## InGaZnO₄ (amorphous, low density, 5.53 g/cm³), O atom (bonded to 1 In, 1 Ga and 2 Zn; 3.76 Å from the defect) at an O vacancy holding one H (charge +1; as H on metal; the missing O was bonded to 1 Ga and 2 Zn; nearest metals Ga at 1.7 Å, Zn at 2.0 Å, Ga at 3.0 Å, Zn at 3.1 Å and Ga at 3.7 Å)
LAK on r²SCAN geometries results
remark: such values missed their lab check; a learned potential made the glass
¹⁷O NMR quadrupolar coupling parameter C_Q: 1.99 MHz